1. Ba3 Gd2 Se6 (space group I4/mmm, no. 139), on the lattice of Ba3Lu2Se6: PBEsol electron effective mass m* 0.83 m_e
2. In2AlPAs2 (space group P3m1), at 3 GPa: SCAN electron effective mass m* 0.08 m_e
3. Ga1 I4 In2 K1 (space group P2/m, no. 10): r2SCAN (remark: doubtful) electron effective mass m* 0.31 m_e
4. Bi1 Ca1 O6 P1 (space group P312, no. 149): revTPSS electron effective mass m* 0.46 m_e
5. Mg2MnSe3 (space group Imm2), at 1 GPa: MS2 electron effective mass m* 1.02 m_e
6. In1 N2 Sc1 (space group P3m1, no. 156), -2.4% uniaxial strain along [0001]: r2SCAN+rVV10 electron effective mass m* 0.21 m_e
7. C4H2N10O7 (space group Pc, no. 7), at 3 GPa: r2SCAN+D3(BJ) (remark: doubtful) electron effective mass m* 4.54 m_e
8. C8H6CrSe4 (space group P-1, no. 2): TASK (remark: doubtful) electron effective mass m* 1.87 m_e
9. carbon disulfide (space group P4_2/mnm, no. 136), at 2 GPa: HSE06 electron effective mass m* 0.80 m_e
10. C16H48Ge4Ga2P2 (space group P-1, no. 2): SOGGA electron effective mass m* 0.50 m_e
11. Be5 Cd2 S7 (space group R3m, no. 160): PBEsol electron effective mass m* 0.46 m_e
12. Be1 Pb2 S1 Te2 (space group I4/mmm, no. 139): r2SCAN electron effective mass m* 0.30 m_e
13. CaGe3Te4 (space group Pm): r2SCAN electron effective mass m* 0.22 m_e
14. In1 N4 Sc3 (space group Imm2, no. 44), on the lattice of GaSc3N4: LDA electron effective mass m* 0.54 m_e
15. C6H10O6 (space group C2, no. 5): rVV10 (remark: doubtful) electron effective mass m* 8.76 m_e
16. Cd1 Mg1 S2 (space group P3m1, no. 156), -1% biaxial strain in the (10-10) plane: LDA electron effective mass m* 0.19 m_e